Crystal & Method & Remark & Result \\
\hline
SnS/ZrNCl van der Waals heterostructure & r²SCAN+rVV10 with HSE06 band edges & unreliable, as it has next to no gap; this method failed a lab check: barrier for holes & VBM of ZrNCl relative to SnS -2.34 eV \\
CdI2 on WSSe & r²SCAN+rVV10 with HSE06 band edges & this method failed a lab check: barrier for holes & VBM of WSSe relative to CdI2 1.45 eV \\
BN on BiOBr & r²SCAN+rVV10 with HSE06 band edges & this method failed a lab check: barrier for holes & VBM of BiOBr relative to BN -1.27 eV \\
MgPSe3/In2Se3-oct van der Waals heterostructure & r²SCAN+rVV10 with HSE06 band edges & this method failed a lab check: barrier for holes & VBM of In2Se3-oct relative to MgPSe3 -0.270 eV \\
PbBi2Te4/PtSTe van der Waals heterostructure & r²SCAN+rVV10 with HSE06 band edges & unreliable, as it has next to no gap; this method failed a lab check: barrier for holes & VBM of PtSTe relative to PbBi2Te4 0.522 eV \\
SnSe2/WSeS van der Waals heterostructure & r²SCAN+rVV10 with HSE06 band edges & this method failed a lab check: barrier for holes & VBM of WSeS relative to SnSe2 0.597 eV \\
SrFI/MoSTe van der Waals heterostructure & r²SCAN+rVV10 with HSE06 band edges & this method failed a lab check: barrier for holes & VBM of MoSTe relative to SrFI 2.48 eV \\
Mo0.75W0.25Se2 on ZrSe2 & r²SCAN+rVV10 with HSE06 band edges & this method failed a lab check: barrier for holes & VBM of ZrSe2 relative to Mo0.75W0.25Se2 -0.400 eV \\
WS2/WSe2 van der Waals heterostructure & r²SCAN+rVV10 with HSE06 band edges & this method failed a lab check: barrier for holes & VBM of WSe2 relative to WS2 0.603 eV \\
CaFI on PtO2 & r²SCAN+rVV10 with HSE06 band edges & this method failed a lab check: barrier for holes & VBM of PtO2 relative to CaFI -1.15 eV \\
CF/In2Se3-down van der Waals heterostructure & r²SCAN+rVV10 with HSE06 band edges & this method failed a lab check: barrier for holes & VBM of In2Se3-down relative to CF 3.50 eV \\
YOI on WS2 & r²SCAN+rVV10 with HSE06 band edges & this method failed a lab check: barrier for holes & VBM of WS2 relative to YOI 0.993 eV \\